Computed values

## intermetallic HfAgCu (I4mm, tetragonal)
PBEsol+SOC results
calculated energy band gap: 0.00 eV

## HfTiN2O (I4mm, tetragonal), -1.6% biaxial strain in the (110) plane
r2SCAN results
calculated energy band gap: 1.22 eV